DFT results

* Al6SbAs5 (R3): PBEsol mean atomic volume 23.9 Å3/atom
* I6K2Ta (Fm-3m): LDA mean atomic volume 36.5 Å3/atom
* As2Te5 (C2/m), +1% biaxial strain in the (100) plane: rev-vdW-DF2 mean atomic volume 30.9 Å3/atom
* LaLuCu2O6 (R32): r2SCAN mean atomic volume 11.0 Å3/atom